| Compound | System | Method | Remark | N↑ − N↓ in the atom's Voronoi cell [electrons] |
|---|---|---|---|---|
| monoclinic Ga2O3 | Pb-on-Ga substitution (Pb_Ga), charge 0, spin 1/2, on the Ga site with 6 O at a mean 2.00 Å, about Cs symmetry, nucleus: Pb with 6 O at 2.19 to 2.35 Å, part of the defect and with the most spin | r²SCAN on HSE06 geometries | this charge is never the stable one | 0.275 |